Computed values

## tetragonal silver gallium sulfide (101)/tetragonal copper gallium diselenide (101) heterostructure
r²SCAN+rVV10 with dielectric-dependent hybrid r²SCAN band edges results
remark: not checked against measurements
band offset VBM(film) − VBM(substrate): -1.09 eV
band offset CBM(film) − CBM(substrate): 0.24 eV

## tetragonal MnIr(101) on an orthorhombic barium germanate (001) substrate
r²SCAN+rVV10 results
smallest cross-interface atomic separation: 2.13 Å
interfacial dipole energy: 3.41 eV

## P-3m1 ZrS2(0001) on P-3m1 SnSe2(0001)
r²SCAN+rVV10 results
work of separation per unit area: 0.29 J m-2
smallest cross-interface atomic separation: 3.72 Å
interfacial dipole energy: -0.04 eV

## AlAs₁₋ₓSbₓ (x = 0.5625)/InₓAl₁₋ₓAs (x = 0.5625) heterojunction on a (001) InP substrate
HSE06 + spin-orbit coupling results
band offset CBM(second layer) − CBM(first layer): -0.478 eV
band offset VBM(first layer) − VBM(second layer): 0.292 eV
theoretical energy gap of the first layer: 1.480 eV
theoretical energy gap of the second layer: 1.293 eV

## germanium/Si₁₋ₓGeₓ (x = 0.1875) heterojunction on a (001) Si₀.₂₁₈₇₅Ge₀.₇₈₁₂₅ substrate
HSE06 + spin-orbit coupling results
band offset CBM(second layer) − CBM(first layer): -0.592 eV
band offset VBM(first layer) − VBM(second layer): 0.546 eV
theoretical energy gap of the first layer: 0.708 eV
theoretical energy gap of the second layer: 0.662 eV

## cubic PrCd(100) on a tetragonal silver aluminum selenide (101) substrate
r²SCAN+rVV10 results
remark: this method failed a lab check: work of separation
work of separation per unit area: 2.01 J m-2

## In0.25Ga0.75N/In0.1875Al0.3125Ga0.5N on In0.25Ga0.75N(0001)
HSE06 + spin-orbit coupling results
remark: this method failed a lab check: barrier for holes
band offset VBM(first layer) − VBM(second layer): 0.228 eV

## LaIr₂ deposited on beryllium telluride (110)
r²SCAN with HSE06 band edges results
remark: this method failed its lab check
electron barrier height: 1.81 eV
hole barrier height: 0.60 eV

## terbium deposited on cadmium telluride (110)
r²SCAN with HSE06 band edges results
remark: this method failed a lab check: a barrier's change between two contacts on one III–V crystal; this method failed a lab check: a barrier's change between two nitrides or other such compounds on Si or Ge; 4f levels left out
electron barrier height: -0.13 eV
hole barrier height: 1.38 eV

## a-Hf₀.₇Ti₀.₃O₂/4H-SiC interface
r²SCAN with hybrid band edges results
remark: a learned potential made the glass; this method failed a lab check: barrier for electrons
band offset CBM(insulator) − CBM(semiconductor): 0.166 eV

## titanium disilicide (001) (Cmcm) on a tetragonal silver aluminum selenide (110) substrate
r²SCAN+rVV10 results
remark: this method failed a lab check: work of separation
work of separation per unit area: 0.88 J m-2

## hexagonal technetium(0001) on a trigonal lanthanum oxysulfide (0001) substrate
r²SCAN+rVV10 results
remark: this method failed a lab check: work of separation
work of separation per unit area: 1.44 J m-2

## AlₓGa₁₋ₓSb (x = 0.875)/AlAs₁₋ₓSbₓ (x = 0.875) heterojunction on a (001) GaSb substrate
HSE06 + spin-orbit coupling results
band offset CBM(second layer) − CBM(first layer): -0.012 eV
band offset VBM(first layer) − VBM(second layer): 0.126 eV
theoretical energy gap of the first layer: 1.394 eV
theoretical energy gap of the second layer: 1.508 eV

## zinc telluride/HgₓCd₁₋ₓSe (x = 0.625) heterojunction on a (001) ZnTe substrate
HSE06 + spin-orbit coupling results
band offset CBM(second layer) − CBM(first layer): -2.028 eV
band offset VBM(first layer) − VBM(second layer): 0.324 eV
theoretical energy gap of the first layer: 1.989 eV
theoretical energy gap of the second layer: 0.285 eV

## NbZn₃ deposited on zinc oxide (0001)
r²SCAN with HSE06 band edges results
remark: this method failed its lab check
electron barrier height: -0.08 eV
hole barrier height: 2.58 eV

## orthorhombic distrontium germanide (100)/rhombohedral gallium oxide (10-11) heterostructure
r²SCAN+rVV10 with HSE06 band edges results
band offset VBM(film) − VBM(substrate): 4.06 eV
band offset CBM(film) − CBM(substrate): 0.21 eV

## a-Al₀.₉Nb₀.₁O₁.₆/4H-SiC interface
r²SCAN with hybrid band edges results
remark: a learned potential made the glass; this method failed a lab check: barrier for electrons
band offset CBM(insulator) − CBM(semiconductor): 0.729 eV

## orthorhombic CsS(011) on a monoclinic lithium orthotantalate (20-1) substrate
r²SCAN+rVV10 results
work of separation per unit area: 0.35 J m-2
smallest cross-interface atomic separation: 2.51 Å
interfacial dipole energy: -1.50 eV

## cubic magnesium oxide (100) on a cubic Sr₃BiN(110) substrate
r²SCAN+rVV10 results
work of separation per unit area: 0.44 J m-2
smallest cross-interface atomic separation: 2.58 Å
interfacial dipole energy: -0.16 eV

## oxygen in titanium at 700 K
r²SCAN results
Gibbs energy of GB segregation: -0.090 eV
segregation energy at the most favorable site: -0.083 eV
volume increase per atom of solute in solid solution: 3.499 Å^3

## F-43m ErNiSb(110) on P-3m1 CaMg2N2(0001)
r²SCAN+rVV10 results
work of separation per unit area: 1.30 J m-2
smallest cross-interface atomic separation: 2.30 Å
interfacial dipole energy: 1.94 eV

## hexagonal beryllium oxide (11-20) on a rhombohedral barium hexafluorotitanate (11-20) substrate
r²SCAN+rVV10 results
work of separation per unit area: 0.43 J m-2
smallest cross-interface atomic separation: 1.65 Å
interfacial dipole energy: 0.71 eV

## magnesium fluoride (101) (rutile type)/tungsten(110) interface
r²SCAN+rVV10 results
remark: this method failed a lab check: a work of adhesion's change between two substrates
interface separation energy: 0.76 J m-2
work of adhesion (capped at twice the metal surface energy): 0.76 J m-2
angle of contact: 144 °

## Pa-3 SrN2O6(100) on C2/m HgCdO2(11-1)
r²SCAN+rVV10 results
work of separation per unit area: 0.41 J m-2
smallest cross-interface atomic separation: 2.39 Å
interfacial dipole energy: 0.54 eV

## orthorhombic scandium monogermanide (111) on a hexagonal Ta₂GaC(0001) substrate
r²SCAN+rVV10 results
work of separation per unit area: 3.71 J m-2
smallest cross-interface atomic separation: 2.62 Å
work function of the film minus that of the substrate: -0.92 eV

## aluminum nitride (11−20) (wurtzite type)/platinum(111) interface
r²SCAN+rVV10 with HSE06 band edges results
electron barrier height: 3.44 eV
experimental value: Pt on AlN: Schottky barrier for electrons = 0.9 eV (film, 293 K, apparent barrier, ideality factor 5.5, Si-doped n-type, 2 nm GaN cap, forward I-V)

## rhombohedral GST124(0001)/rhombohedral yttrium oxyfluoride (0001) heterostructure
r²SCAN+rVV10 with HSE06 band edges results
band offset VBM(film) − VBM(substrate): 2.73 eV

## crystalline Hf₃TiN₄ on an a-Al₂O₃ substrate, interfacial oxygen 4.5 nm⁻²
r²SCAN with HSE06 band edges results
remark: a learned potential made the glass; doubtful
hole barrier height: 3.844 eV

## orthorhombic AuSn₄(010) deposited on hexagonal cadmium sulfide (10-10)
r²SCAN+rVV10 with HSE06 band edges results
remark: this method failed a lab check: a barrier's change between two metals on one substrate
electron barrier height: 0.18 eV
hole barrier height: 2.01 eV

## tetragonal Ti₅Si₄(001) on a cubic lead selenide (100) substrate
r²SCAN+rVV10 results
remark: this method failed a lab check: work of separation
work of separation per unit area: 1.70 J m-2

## cubic aluminum phosphide (110)/cubic gallium phosphide (110) heterostructure
HSE results
remark: this method missed its lab check
band offset CBM(film) − CBM(substrate): -0.53 eV

## ZrCu5 on 6H-SiC(000-1)
r²SCAN results
interface energy: 1.73 J m-2